V<sub>2</sub>Ru<sub>3</sub>Pt<sub>3</sub> (space group Pmmm) / r2SCAN meta-GGA / unscreened intraband plasma energy: 4.83 eV / minimum unscreened plasma energy over polarizations: 3.96 eV / −ε<sub>1</sub>/ε<sub>2</sub> at 633 nm: 0.10 / α<sub>s</sub> (opaque sample): 30 % / visible transmittance T<sub>vis</sub> at a film thickness of 10 nm: 7 % / hyperbolic bandwidth: 0.00 eV
Sc<sub>8</sub>P<sub>3</sub>Se<sub>4</sub>S (space group R-3m) / r2SCAN meta-GGA / unscreened intraband plasma energy: 3.83 eV / minimum unscreened plasma energy over polarizations: 3.06 eV / lowest plasmon frequency: 18.32 eV / α<sub>s</sub> (opaque sample): 56 % / visible transmittance T<sub>vis</sub> at a film thickness of 10 nm: 62 % / hyperbolic bandwidth: 0.30 eV
Mg<sub>6</sub>GaSi<sub>2</sub> (space group Immm) / r2SCAN meta-GGA / unscreened intraband plasma energy: 4.42 eV / minimum unscreened plasma energy over polarizations: 3.72 eV / lowest plasmon frequency: 13.33 eV / −ε<sub>1</sub>/ε<sub>2</sub> at 633 nm: 0.47 / α<sub>s</sub> (opaque sample): 30 % / visible transmittance T<sub>vis</sub> at a film thickness of 10 nm: 16 %
ZrMnAl (space group Imma) / r2SCAN meta-GGA / unscreened intraband plasma energy: 3.36 eV / minimum unscreened plasma energy over polarizations: 2.91 eV / lowest plasmon frequency: 16.24 eV / −ε<sub>1</sub>/ε<sub>2</sub> at 633 nm: 0.12 / α<sub>s</sub> (opaque sample): 44 % / visible transmittance T<sub>vis</sub> at a film thickness of 10 nm: 28 %
Mg6RhIr2 (space group P-3m1) / r2SCAN meta-GGA / unscreened intraband plasma energy: 4.84 eV / minimum unscreened plasma energy over polarizations: 4.15 eV / lowest plasmon frequency: 14.45 eV / −ε<sub>1</sub>/ε<sub>2</sub> at 633 nm: 0.33 / α<sub>s</sub> (opaque sample): 39 % / visible transmittance T<sub>vis</sub> at a film thickness of 10 nm: 29 %
Y<sub>6</sub>Ge<sub>3</sub>TeSe<sub>2</sub> (space group C2/m) / r2SCAN+rVV10 / unscreened intraband plasma energy: 1.94 eV / minimum unscreened plasma energy over polarizations: 1.77 eV / lowest plasmon frequency: 15.53 eV / α<sub>s</sub> (opaque sample): 61 % / visible transmittance T<sub>vis</sub> at a film thickness of 10 nm: 42 % / hyperbolic bandwidth: 0.00 eV
Y<sub>2</sub>ZrIr<sub>2</sub> (space group Immm) / r2SCAN meta-GGA / unscreened intraband plasma energy: 3.81 eV / minimum unscreened plasma energy over polarizations: 2.59 eV / lowest plasmon frequency: 13.94 eV / −ε<sub>1</sub>/ε<sub>2</sub> at 633 nm: 0.07 / α<sub>s</sub> (opaque sample): 42 % / visible transmittance T<sub>vis</sub> at a film thickness of 10 nm: 23 %
La<sub>2</sub>AuZn<sub>3</sub>Al<sub>4</sub> (space group P-4m2) / r2SCAN meta-GGA / unscreened intraband plasma energy: 4.59 eV / minimum unscreened plasma energy over polarizations: 4.12 eV / lowest plasmon frequency: 13.04 eV / −ε<sub>1</sub>/ε<sub>2</sub> at 633 nm: 0.04 / α<sub>s</sub> (opaque sample): 40 % / visible transmittance T<sub>vis</sub> at a film thickness of 10 nm: 20 %
Sc<sub>3</sub>SiC (space group Cmcm) / r2SCAN meta-GGA / unscreened intraband plasma energy: 2.90 eV / minimum unscreened plasma energy over polarizations: 1.34 eV / lowest plasmon frequency: 16.28 eV / α<sub>s</sub> (opaque sample): 54 % / visible transmittance T<sub>vis</sub> at a film thickness of 10 nm: 33 % / hyperbolic bandwidth: 0.18 eV
Zr3AlN (space group Cmcm) / r2SCAN meta-GGA / unscreened intraband plasma energy: 3.73 eV / minimum unscreened plasma energy over polarizations: 1.83 eV / lowest plasmon frequency: 16.59 eV / α<sub>s</sub> (opaque sample): 48 % / visible transmittance T<sub>vis</sub> at a film thickness of 10 nm: 26 % / hyperbolic bandwidth: 0.00 eV
Ni4Rh4Zn (space group I4/mmm) / r2SCAN meta-GGA / unscreened intraband plasma energy: 4.84 eV / −ε<sub>1</sub>/ε<sub>2</sub> at 633 nm: 0.66 / α<sub>s</sub> (opaque sample): 29 % / visible transmittance T<sub>vis</sub> at a film thickness of 10 nm: 17 % / hyperbolic bandwidth: 0.00 eV / average interband ε₂ between 800 and 2500 nm: 62
CaPd<sub>2</sub>Au (space group R-3m) / r2SCAN meta-GGA / unscreened intraband plasma energy: 3.64 eV / minimum unscreened plasma energy over polarizations: 3.44 eV / lowest plasmon frequency: 7.85 eV / −ε<sub>1</sub>/ε<sub>2</sub> at 633 nm: 0.35 / α<sub>s</sub> (opaque sample): 40 % / visible transmittance T<sub>vis</sub> at a film thickness of 10 nm: 28 %
Ba<sub>3</sub>Ag<sub>3</sub>Al<sub>8</sub> (space group Immm) / r2SCAN meta-GGA / unscreened intraband plasma energy: 3.02 eV / minimum unscreened plasma energy over polarizations: 2.88 eV / lowest plasmon frequency: 10.39 eV / α<sub>s</sub> (opaque sample): 43 % / visible transmittance T<sub>vis</sub> at a film thickness of 10 nm: 21 % / hyperbolic bandwidth: 0.00 eV
Sr<sub>2</sub>PdGa<sub>3</sub>Ge<sub>4</sub> (space group P-4m2) / r2SCAN meta-GGA / unscreened intraband plasma energy: 4.43 eV / minimum unscreened plasma energy over polarizations: 1.25 eV / lowest plasmon frequency: 13.51 eV / −ε<sub>1</sub>/ε<sub>2</sub> at 633 nm: 0.02 / α<sub>s</sub> (opaque sample): 38 % / visible transmittance T<sub>vis</sub> at a film thickness of 10 nm: 24 %
KY<sub>2</sub>Ti<sub>2</sub>O<sub>5</sub>S<sub>2</sub> (space group P4/mmm) / r2SCAN meta-GGA / unscreened intraband plasma energy: 1.37 eV / minimum unscreened plasma energy over polarizations: 0.01 eV / lowest plasmon frequency: 0.79 eV / width of the transparent window on the high-energy side of the plasmon: 3.29 eV / α<sub>s</sub> (opaque sample): 83 % / visible transmittance T<sub>vis</sub> at a film thickness of 10 nm: 95 %
LaRhPtGa<sub>2</sub> (space group P4/nmm) / r2SCAN meta-GGA / unscreened intraband plasma energy: 3.89 eV / minimum unscreened plasma energy over polarizations: 2.76 eV / lowest plasmon frequency: 13.58 eV / −ε<sub>1</sub>/ε<sub>2</sub> at 633 nm: 0.15 / α<sub>s</sub> (opaque sample): 40 % / visible transmittance T<sub>vis</sub> at a film thickness of 10 nm: 28 %